When a N(Se) center in arsenic triselenide [No. 2] (atomic position 2i: 0.32, 0.78, 0.89) is calculated with r2SCAN+rVV10 with HSE06 band edges (remark: further charges may be stable), the unpaired electron number in the q = 0 state is 1 and the unpaired electron number in the q = -1 state is 0.00.
When a K(Ba) center in Ba2O6SnTi [No. 225] is calculated with r2SCAN with HSE06 band edges (remark: further charges may be stable), the unpaired electron number in the q = 0 state is 1 and the unpaired electron number in the q = -1 state is 0.00.
When a Nb(i) center in Ca4Nb2O9 [No. 14] is calculated with r2SCAN with HSE06 band edges (remark: further charges may be stable), the unpaired electron number in the q = +5 state is 0.00, the unpaired electron number in the q = +4 state is 1, the unpaired electron number in the q = +3 state is 0.00 and the unpaired electron number in the q = +1 state is 0.00.
We ran r2SCAN with HSE06 band edges on Al on Si's site in Ba2Si3O8 [P21] (site 2a at 0.47 0.53 0.81) and found that its unpaired electron number in the q = 0 state is 1 and its unpaired electron number in the q = -1 state is 0.00.
We ran r2SCAN with HSE06 band edges on Zr on La's site in SrLaMgTaO6 [Pc] and found that its unpaired electron number in the q = +1 state is 0.00, its unpaired electron number in the q = 0 state is 1 and its unpaired electron number in the q = -1 state is 0.00.
We ran r2SCAN with HSE06 band edges on a N(S) center in Ca5S6Sr [No. 12] (crystallographic position 8j, x/a = 0.24, y/b = 0.33, z/c = 0.75) and found that its unpaired electron number in the q = +2 state is 1, its unpaired electron number in the q = 0 state is 1 and its unpaired electron number in the q = -1 state is 0.00.
When a Zn(Ga) center in AgGaSe4Zn2 [No. 121] is calculated with r2SCAN with HSE06 band edges (remark: further charges may be stable), the unpaired electron number in the q = 0 state is 1 and the unpaired electron number in the q = -1 state is 0.00.
When a Vac(B) center in Al4B6O15 [No. 146] (9b site (0.18, 0.04, 0.31)) is calculated with r2SCAN with HSE06 band edges, the unpaired electron number in the q = +2 state is 1, the unpaired electron number in the q = +1 state is 0.00, the unpaired electron number in the q = 0 state is 1, the unpaired electron number in the q = -1 state is 0.00, the unpaired electron number in the q = -2 state is 1 and the unpaired electron number in the q = -3 state is 0.00.
When N on O's site in Sr2LaGaO5 [Fmmm] (site 16m at 0 0.15 0.15) is calculated with r2SCAN with HSE06 band edges, the unpaired electron number in the q = +2 state is 1, the unpaired electron number in the q = +1 state is 0.00 and the unpaired electron number in the q = -1 state is 0.00.
We ran r2SCAN+rVV10 with HSE06 band edges on Li on Zn's site in MgCdZn2Se4 [I-42m] (remark: further charges may be stable) and found that its unpaired electron number in the q = 0 state is 1 and its unpaired electron number in the q = -1 state is 0.00.
When Ag on Sn's site in Ag2SnTe2S [Cmc21] is calculated with r2SCAN+rVV10 with HSE06 band edges (remark: further charges may be stable), the unpaired electron number in the q = 0 state is 3, the unpaired electron number in the q = -1 state is 2 and the unpaired electron number in the q = -2 state is 1.
When a Vac(Hg) center in ordered Hg0.25Zn0.75Se [No. 31] is calculated with r2SCAN+rVV10 with HSE06 band edges (remark: further charges may be stable), the unpaired electron number in the q = +2 state is 0.00, the unpaired electron number in the q = -1 state is 1 and the unpaired electron number in the q = -2 state is 0.00.
We ran r2SCAN with HSE06 band edges on a F(O) center in ilmenite-type zinc metatitanate (remark: further charges may be stable) and found that its unpaired electron number in the q = +1 state is 0.00 and its unpaired electron number in the q = 0 state is 1.
We ran r2SCAN with HSE06 band edges on a Vac(S) center in magnesium sulfide [No. 160] (Wyck. 3a, frac. coords. 0 0 0.31) and found that its unpaired electron number in the q = +2 state is 0.00, its unpaired electron number in the q = +1 state is 1, its unpaired electron number in the q = 0 state is 0.00 and its unpaired electron number in the q = -1 state is 1.
We ran r2SCAN with HSE06 band edges on a S(N) center in Mo2N7Sr5 [No. 2] (atomic position 2i: 0.47, 0.35, 0.42) (remark: further charges may be stable) and found that its unpaired electron number in the q = +1 state is 0.00 and its unpaired electron number in the q = 0 state is 1.
When a Sb(Sn) center in silver zinc tin sulfide [No. 82] is calculated with r2SCAN with HSE06 band edges, the unpaired electron number in the q = +1 state is 0.00, the unpaired electron number in the q = 0 state is 1 and the unpaired electron number in the q = -1 state is 0.00.
We ran r2SCAN with HSE06 band edges on a Lu(Ti) center in Lu2O11Ti4 [No. 15] (crystallographic site 8f, atomic coordinates (0.03, 0.48, 0.4)) (remark: further charges may be stable) and found that its unpaired electron number in the q = 0 state is 1 and its unpaired electron number in the q = -1 state is 0.00.
We ran r2SCAN+rVV10 with HSE06 band edges on an In(i) center in indium(III) bromide [No. 148] (remark: further charges may be stable) and found that its unpaired electron number in the q = +3 state is 0.00, its unpaired electron number in the q = +2 state is 1, its unpaired electron number in the q = +1 state is 0.00 and its unpaired electron number in the q = -1 state is 0.00.
We ran r2SCAN+rVV10 with HSE06 band edges on a H(i) center in Cl3I2Ta [No. 2] and found that its unpaired electron number in the q = +1 state is 0.00, its unpaired electron number in the q = 0 state is 1 and its unpaired electron number in the q = -1 state is 0.00.
When a C(N) center in BaN2Si [No. 64] (8e Wyckoff site, (x, y, z) = (0.25, 0.4, 0.25)) is calculated with r2SCAN with HSE06 band edges, the unpaired electron number in the q = +1 state is 2, the unpaired electron number in the q = 0 state is 1 and the unpaired electron number in the q = -1 state is 0.00.
When a Vac(O) center in ethylene glycol (C2H6O2) (Wyck. 4a, frac. coords. 0.01 0.65 0.89) is calculated with r2SCAN+rVV10 with HSE06 band edges (remark: Its formation energy is below zero at every Fermi level, so either the crystal takes up this defect in bulk, or a competing phase that would limit it isn't listed), the unpaired electron number in the q = +2 state is 0.00, the unpaired electron number in the q = 0 state is 0.00 and the unpaired electron number in the q = -1 state is 1.
When Sn on Sb's site in alpha-AgSbS2 [C2/c] is calculated with r2SCAN with HSE06 band edges, the unpaired electron number in the q = 0 state is 1 and the unpaired electron number in the q = -1 state is 0.00.
We ran r2SCAN+rVV10 with HSE06 band edges on S on N's site in C9H7AgN2 [P21] (site 2a at 0.02 0.51 0.29) and found that its unpaired electron number in the q = +1 state is 0.00, its unpaired electron number in the q = 0 state is 1 and its unpaired electron number in the q = -1 state is 0.00.
When a Vac(Bi) center in bismite (bismuth oxide) (4e Wyckoff site, (x, y, z) = (0.02, 0.18, 0.36)) is calculated with r2SCAN with HSE06 band edges (remark: further charges may be stable), the unpaired electron number in the q = +2 state is 1, the unpaired electron number in the q = -1 state is 0.00 and the unpaired electron number in the q = -3 state is 0.00.
When a Vac(Cd) center in Cd2MgS3 [No. 44] is calculated with r2SCAN with HSE06 band edges (remark: further charges may be stable), the unpaired electron number in the q = +3 state is 1, the unpaired electron number in the q = +2 state is 0.00, the unpaired electron number in the q = -1 state is 1 and the unpaired electron number in the q = -2 state is 0.00.
When a Cl(O) center in C11H10O3 [No. 4] (Wyck. 2a, frac. coords. 0.13 0.5 0.02) is calculated with r2SCAN+rVV10 with HSE06 band edges, the unpaired electron number in the q = +1 state is 0.00, the unpaired electron number in the q = 0 state is 1 and the unpaired electron number in the q = -1 state is 0.00.
When interstitial Pt in 4H-SiC [P63mc] is calculated with r2SCAN with HSE06 band edges (remark: further charges may be stable), the unpaired electron number in the q = +2 state is 0.00, the unpaired electron number in the q = +1 state is 1 and the unpaired electron number in the q = 0 state is 0.00.
When a Vac(As) center in AsNbO5 [No. 85] is calculated with r2SCAN with HSE06 band edges (remark: further charges may be stable), the unpaired electron number in the q = -5 state is 0.00.
When a Vac(P) center in Ga2P4Sr3 [No. 15] (crystallographic site 8f, atomic coordinates (0.16, 0.08, 0.58)) is calculated with r2SCAN with HSE06 band edges (remark: further charges may be stable), the unpaired electron number in the q = +3 state is 0.00, the unpaired electron number in the q = +2 state is 1, the unpaired electron number in the q = +1 state is 0.00, the unpaired electron number in the q = 0 state is 1 and the unpaired electron number in the q = -1 state is 0.00.
When a Fe(Ga) center in Al2GaN3 [No. 9] is calculated with r2SCAN with HSE06 band edges, the unpaired electron number in the q = +2 state is 3, the unpaired electron number in the q = +1 state is 4, the unpaired electron number in the q = 0 state is 5 and the unpaired electron number in the q = -1 state is 4.
When a La(Ba) center in Ba2MgMoO6 [No. 225] is calculated with r2SCAN with HSE06 band edges (remark: further charges may be stable; Its formation energy is below zero at every Fermi level, so either the crystal takes up this defect in bulk, or a competing phase that would limit it isn't listed), the unpaired electron number in the q = +1 state is 0.00 and the unpaired electron number in the q = 0 state is 1.
When a Vac(S) center in AlCuSTe [No. 9] is calculated with r2SCAN with HSE06 band edges, the unpaired electron number in the q = +2 state is 0.00, the unpaired electron number in the q = 0 state is 0.00, the unpaired electron number in the q = -1 state is 1 and the unpaired electron number in the q = -2 state is 0.00.